r2SCAN with HSE06 band edges gives substitutional N on the O site (N<sub>O</sub>) in rhombohedral NaBa<sub>3</sub>TaO<sub>6</sub> (R-3c, #167) an unpaired-spin count for q = +3 of 0.00, an unpaired-spin count for q = +2 of 1, an unpaired-spin count for q = 0 of 1 and an unpaired-spin count for q = -1 of 0.00. r2SCAN predicts that a neutral F vacancy (V<sub>F</sub>) in tetragonal BaZnPF (P4/nmm, #129) (in the fluorine-rich limit) has an unrelaxed formation energy E<sub>f</sub> of 6.24 eV. r2SCAN with HSE06 band edges predicts that substitutional F on the S site (F<sub>S</sub>) in orthorhombic HoCuS<sub>2</sub> (Pnma, #62) (multiplicity 4, Wyckoff letter c, fractional position 0.3, 0.25, 0.26) has a luminescence band width at 300 K for capture of a hole by the defect with charge -1 of 0.46 eV. HSE06 gives the (001) face of roquesite (CuInS<sub>2</sub>) (terminated by half a layer of CuIn, with 2 S beneath, from the bulk band edges) an E<sub>vac</sub> − E<sub>VBM</sub> of 4.88 eV. As measured, CuInS2 (I-42d) has an ionisation energy of 5.05 eV. r2SCAN+U+rVV10 gives monoclinic CdMn<sub>2</sub>Cl<sub>6</sub> (C2/m, #12) a layer strain upon isolation from the bulk of -0.2 %, a repeat distance per layer in the bulk of 5.82 Å and a minimum interlayer atom–atom distance of 3.59 Å. r2SCAN predicts that orthorhombic Ba<sub>2</sub>IrCuAl<sub>4</sub> (Amm2, #38) has a N(E<sub>F</sub>) with SOC of 0.52 per eV per atom. HSE06 gives the F-F pair (F<sub>O</sub>–F<sub>O</sub>) in quartz (SiO<sub>2</sub>) (P3<sub>2</sub>21, #154) a metastable ε(-/2-) − E<sub>v</sub> of 6.51 eV and a metastable E<sub>c</sub> − ε(-/2-) of 1.28 eV. r2SCAN+rVV10 gives the (011) face of orthorhombic BaLaAgS<sub>3</sub> (Cmcm, #63) (Ag-terminated, with S beneath) an outward displacement of the outermost Ag atoms relative to the slab centre of -0.14 Å.